Computed values

an intermediate in the gas-phase exchange of ligands between NiCl$_{2}$ and AlI$_{3}$ to give NiClI and AlClI$_{2}$ (triplet, with both the old and the new bonds) was studied in ωB97X-V, where its r(Ni–I) for the extra bond linking the two reactants equals 2.71 angstrom, its Mayer bond order of the additional Ni–I bond between the two reactants equals 0.55, its Σq_Hirshfeld (atoms of reactant 1) equals -0.13 e and its summed atomic spin populations Σρ_spin of the reactant 1 fragment equals 1.83.